Computed values

- rhombohedral K2TlSbCl6 (space group R3), neutral K vacancy (V_K) (site 1 of 2), 30-atom host supercell, chemical potentials taken from the elemental phases: DFT-PBEsol ΔEf 3.9 eV